crystal & case & theory & remark & result \\
\hline
baddeleyite-type HfO2 & tungsten–scandium defect pair (W_Hf–Sc_Hf), charge -1, spin 1, about C1 symmetry, nucleus: Sc with 7 O at 2.07 to 2.35 Å, part of the defect, 3.25 Å from the atom with the most spin & HSE06 & transition-metal guests' couplings missed their lab check & principal ⁴⁵Sc hyperfine value (smallest in size) 2.84 MHz; principal ⁴⁵Sc hyperfine value (middle in size) 3.18 MHz; principal ⁴⁵Sc hyperfine value (largest in size) 4.81 MHz; core-polarization part of the isotropic ⁴⁵Sc hyperfine coupling -0.19 MHz \\
SiIN(CH3)2 adsorbed on Mo/Si-terminated tetragonal MoSi2(110) & - & rev-vdW-DF2 & an adsorbate has partly split; some starts fell apart, so it may be short-lived & shortest bond from adsorbate N to surface Mo 2.25 Å; shortest bond from adsorbate Si to surface Si 2.36 Å; shortest bond from adsorbate Si to surface Mo 2.85 Å; shortest bond from adsorbate I to surface Mo 2.80 Å; C-N bond length within the adsorbate 1.48 Å; N-Si bond length within the adsorbate 1.90 Å \\
the reaction CH3OH* → CH3* + OH* on Ir(211) precovered with 1.6 (MeCp) per nm² & 1.82 nm² cell & optB88-vdW//rev-vdW-DF2 & the same calculation in rev-vdW-DF2 missed its lab check on clean surfaces' barriers; a lower path, on which other bonds change too, may exist; the clean surface's cell may differ in width & energy of the transition state less that on the clean surface, both relative to the gas 0.14 eV \\
RhCl(PF3)2* + Al* -> Rh(PF3)2* + AlCl* on Rh (100) & - & optB88-vdW//rev-vdW-DF2 & this method puts whole depositions too far uphill; a bond is so stretched that an adsorbate may be little more than its pieces; a ligand is bound by another atom than usual & reaction energy (each species adsorbed separately) -0.41 eV \\